At the DFT-HSE06 level, W_Bi in α-bismuth(III) telluride shows a dNN(W–Te) at q = +3 of 2.59 Å, a Δr(W) from the lattice site, q = +3 of 0.06 Å, a dNN(W–Te) at q = +1 of 2.74 Å, a Δr(W) from the lattice site, q = +1 of 0.22 Å, a dNN(W–Te) at q = 0 of 2.80 Å and a Δr(W) from the lattice site, q = 0 of 0.27 Å.